Computed values

Formula, Space group, Case, Theory, Work function [eV], observed
(001) Pd₂Ca₃ surface, I4/mmm, -, r²SCAN+rVV10, 3.06, -
(103) Ga₂Pd₂Sr surface, P4/nmm, -, DFT (r2SCAN), 3.68, -
(151) C49-titanium disilicide surface, -, -, DFT (r2SCAN), 4.37, TiSi2 (Fddd): work function = 3.95 eV
(130) CoFeB surface, Fmmm, -, DFT (r2SCAN), 4.81, -
Sn6S5, C2/m, (10-1) surface, r²SCAN+rVV10, 3.74, -
(010) LaCa₃Ge₂ surface, Pmc2₁, -, DFT-PBEsol, 2.98, -
HfMo2, Fd-3m, (100) surface, DFT (r2SCAN), 3.79, -
(130) Ti₂Ge₃ surface, Cmce, -, DFT (r2SCAN), 4.48, -
(101) InLaO surface, P4/nmm, -, r²SCAN+rVV10, 2.84, -
(100) InNi₂Sc₆ surface, Immm, spin-unpolarized, DFT (r2SCAN), 2.89, -
TiPtSi, Pnma, (101) surface, DFT (r2SCAN), 4.15, -
Sc5Rh, C2/m, (100) surface, DFT-PBEsol, 3.13, -
(001) AgPt₂Ca₂ surface, Immm, -, DFT (r2SCAN), 2.22, -
Y4Se7, P-42m, (201) surface, r²SCAN+rVV10, 3.58, -
(100) OsScB₂ surface, Pnma, -, DFT (r2SCAN), 3.18, -
(111) RhCa₃C₄ surface, C2/m, -, DFT (r2SCAN), 2.75, -
(101̄) Cu₄CaP₂ surface, P2₁/c, -, DFT (r2SCAN), 3.87, -
orthorhombic PtSi, Pnma, (210) surface, DFT (r2SCAN), 5.23, PtSi (Pnma): work function = 5.4 eV (approximate mid-value of reported values)
(110) ordered LaTe₀.₇₅S₀.₂₅ surface, Pm3̄m, -, r²SCAN+rVV10, 2.93, -
(112̄0) Pd₆Te surface, R3̄m, -, DFT (r2SCAN), 4.90, -
Hf5Ge3, I4/mcm, (112) surface, DFT (r2SCAN), 3.67, -
(110) ZnHf₂Sb₃ surface, P4̄m2, -, DFT (r2SCAN), 4.46, -
YMoC2, Pnma, (102) surface, DFT-PBEsol, 3.43, -
(100) Zn₂Au₄Ag₅ surface, P2/m, -, DFT (r2SCAN), 4.45, -
CsPt2P2, I4/mmm, (105) surface, DFT (r2SCAN), 3.06, -
(112) Zn₂Ca₂Si₃ surface, Cmcm, -, DFT (r2SCAN), 3.63, -
(101̄1) Pb₃CuCa₅ surface, P6₃/mcm, -, DFT (r2SCAN), 2.94, -
(110) Al₂W₃C surface, P4₁32, -, DFT (r2SCAN), 4.40, -
Hf2TlC, P63/mmc, (10-10) surface, DFT (r2SCAN), 3.81, -
(011̄1) Sn₂Ba surface, P3̄m1, -, DFT (r2SCAN), 3.67, -
W5Ge3, I4/mcm, (101) surface, DFT (r2SCAN), 4.57, -
La3As2Te, P-3m1, (10-12) surface, DFT (r2SCAN), 2.84, -